DFT results

According to harmonic transition-state theory on rev-vdW-DF2, the reaction CH3Cl* → CH3* + Cl* on Al-terminated Al3Ta(110) (remark: this method missed its lab check on barriers) has a log10 of the forward rate coefficient in s⁻¹ at 200 °C of 6.6, a log10 of the forward rate coefficient in s⁻¹ at 300 °C of 7.7, a log10 of the forward rate coefficient in s⁻¹ at 400 °C of 8.4, a log₁₀(k_−1/s⁻¹), reverse step, per site with θ = 1 for each reacting adsorbate, T = 300 °C of -8.2 and a log10 of the reactive sticking coefficient at 300 °C of -4.2.